{"compound": "MgIn2S4", "space_group": "Fd-3m", "method": "GGA-PBEsol", "remark": "doubtful", "hole conductivity effective mass (directional harmonic mean) [mₑ]": 0.725}
{"compound": "SnGe", "space_group": "R-3m, no. 166", "method": "GFN1-xTB (tight binding)", "atomic volume [Å³/atom]": 28.6}
{"compound": "TaNbO4", "space_group": "Cmmm, no. 65", "method": "MACE-MPA-0 (machine-learned potential)", "G_H [GPa]": 69.32, "E_Hill [GPa]": 188.7, "Poisson's ratio (Hill)": 0.361, "polycrystalline longitudinal sound velocity [km/s]": 6.439, "transverse acoustic velocity v_T in polycrystalline form [km/s]": 2.999, "θ_D^el [K]": 437.6}
{"compound": "barium dihydride (BaH2)", "space_group": "Fm-3m, no. 225", "method": "PBE+D3(BJ)", "remark": "doubtful: it includes the strain energy of another functional's geometry", "energy difference ΔE with respect to the P63/mmc phase [meV/atom]": 33.09}
{"compound": "SnGeSi2O8", "space_group": "Pmmm", "system": "+1.5% uniaxial strain along [010]", "method": "SCAN", "theoretical minimum direct band gap [eV]": 2.854}
{"compound": "MgLiBi", "space_group": "F-43m, no. 216", "method": "PBEsol+SOC", "Poisson's ratio (Hill)": 0.298, "polycrystalline longitudinal sound velocity [km/s]": 3.068, "transverse acoustic velocity v_T in polycrystalline form [km/s]": 1.646, "θ_D^el [K]": 192.7}
{"compound": "SnWO5", "space_group": "Pm", "system": "-1.2% uniaxial strain along [001]", "method": "GGA-PBE", "E_strained − E_unstrained [meV/atom]": 0.711, "uniaxial stress (+ tensile, − compressive) [GPa]": -1.034}
{"compound": "In2Al2AsSb3", "space_group": "Imm2, no. 44", "system": "at 1 GPa", "method": "GGA-PBE", "atomic volume [Å³/atom]": 25.1}